{"compound": "B2 SmTl", "system": "neutral V_{Tl} defect, 32-atom cell", "method": "r2SCAN", "remark": "doubtful", "total spin moment m_s of the cell [μB]": 94.32}
{"compound": "In₃AlAs₄", "space_group": "R-3m, rhombohedral", "system": "Sb_{In} defect (site 2 of 2), 1 in 12", "method": "r2SCAN", "substitution energy E_sub [eV]": 0.37}
{"compound": "CrAl2", "system": "(001) film, about 12 Å thick", "method": "PBEsol", "electronic density of states near the Fermi level (within about 0.2 eV) [states/eV per atom]": 0.655, "spin polarisation in the vicinity of the Fermi level [%]": 22.03, "highest spin magnetic moment among all atomic sites [μB]": 2.853}
{"compound": "BaTiF₆", "space_group": "R-3m, rhombohedral", "system": "(11-20) slab, 3.7 Å film", "method": "HSE06", "ionisation energy [eV]": 10.49}
{"compound": "SnGe₄Si", "space_group": "I-4m2, tetragonal", "system": "(100) slab, 4.1 Å film, hydrogen-capped", "method": "PBEsol", "surface energy referenced to the bulk and molecular H₂ [J m-2]": 0.326}
{"compound": "hexagonal LaBr3", "space_group": "P63/m", "system": "(0001) surface, 20.0 Å film", "method": "r2SCAN", "ionisation energy [eV]": 6.83}
{"compound": "TaMo₃Ge₄Si₄", "space_group": "Pm, monoclinic", "system": "neutral V_{Si} defect (next to 3 Ge, 3 Mo, 2 Si and 2 Ta), 24-atom cell", "method": "r2SCAN", "mean radial displacement of the defect's first coordination shell (positive outward) [Å]": 0.014, "maximum host-atom displacement [Å]": 0.072}
{"compound": "In₃AlN₄", "space_group": "Amm2, orthorhombic", "system": "neutral Oᵢ defect, 32-atom cell", "method": "HSE06", "calculated widest gap in the density of states around E_F [eV]": 1.418, "calculated energy of the lowest unoccupied state relative to the highest occupied state [eV]": 1.418}
{"compound": "MnCoO4", "space_group": "C2/m", "method": "HISS", "remark": "doubtful: the k-points may have missed a band edge, or a crossing of bands", "calculated band gap [eV]": 3.17}
{"compound": "CuCdAlTe₃", "space_group": "Cm, monoclinic", "system": "(010) slab, 4.3 Å film", "method": "SOGGA", "remark": "doubtful: it includes the strain energy of another functional's geometry", "surface energy [J m-2]": 0.32}
{"compound": "Ag2Sn3Se8", "space_group": "C2/m", "method": "r2SCAN+rVV10", "volume [Å3/atom]": 25.6}
{"compound": "W2Se3Te", "space_group": "Pmm2", "system": "Bi substituting for Te, 1 in 4", "method": "r2SCAN+rVV10", "remark": "doubtful: the moment doesn't fit the electron count, so bands are partly filled on this k-mesh", "total spin moment m_s of the cell [μB]": 0.875, "highest spin magnetic moment among all atomic sites [μB]": 0.173}
{"compound": "Hg₃AsPCl₂", "space_group": "P1, triclinic", "method": "r2SCAN+D3(BJ)", "calculated band gap [eV]": 1.17}
{"compound": "HgTe", "space_group": "F-43m", "experiment": "a = 6.462 Å (zincblende, 300 K)", "method": "r2SCAN", "unit-cell edge length a [Å]": 6.575}
{"compound": "ZrNiAuAl", "space_group": "P-3m1, trigonal", "system": "(10-10) slab, 11.0 Å film", "method": "EAM (force field)", "surface energy [J m-2]": 1.51}
{"compound": "Li3VF6", "space_group": "C2/c", "system": "neutral Li vacancy (site 5 of 5), 60-atom cell", "method": "r2SCAN+rVV10", "total spin moment m_s of the cell [μB]": 11, "highest spin magnetic moment among all atomic sites [μB]": 1.585}
{"compound": "Ti₂Rh", "space_group": "I4/mmm, tetragonal", "method": "WC", "electronic density of states near the Fermi level (within about 0.4 eV) [states/eV per atom]": 0.658}
{"compound": "Ti2Ta4Nb", "space_group": "P-1", "system": "(010) surface, 18.3 Å film", "method": "PBEsol", "electronic density of states near the Fermi level (within about 0.2 eV) [states/eV per atom]": 1.483}
{"compound": "Sc3AuO6", "space_group": "P-1", "method": "r2SCAN", "volume [Å3/atom]": 11.5}
{"compound": "Ru₂FeAl", "space_group": "R-3m, rhombohedral", "system": "Cu_{Fe} defect, 1 in 8", "method": "PBEsol", "electronic density of states near the Fermi level (within about 0.4 eV) [states/eV per atom]": 0.749, "spin polarisation in the vicinity of the Fermi level [%]": 6.19, "total spin moment m_s of the cell [μB]": 3.414, "highest spin magnetic moment among all atomic sites [μB]": 2.746}
{"compound": "ZrTaSn₂S₈", "space_group": "P2/m, monoclinic", "system": "neutral Zr_{Sn} defect (site 1 of 2), 24-atom cell, from the pure elements", "method": "SG4", "remark": "doubtful: it includes the strain energy of another functional's geometry", "formation energy E_f [eV]": -2.62}
{"compound": "Ca₂Pd₄Ga₃Sn", "space_group": "P-4m2, tetragonal", "system": "neutral Sn_{Pd} defect (site 2 of 3), 30-atom cell", "method": "PBEsol", "electronic density of states near the Fermi level (within about 0.4 eV) [states/eV per atom]": 0.457}
{"compound": "YCu₄Zn₂", "space_group": "I4/mmm, tetragonal", "method": "r2SCAN+SOC", "remark": "doubtful: it includes the strain energy of another functional's geometry", "formation energy [eV per atom]": -0.24}
{"compound": "Ir₂O₂F₃", "space_group": "C2/c, monoclinic", "system": "(001) slab, 5.4 Å film", "method": "PBEsol", "calculated band gap [eV]": 0.00}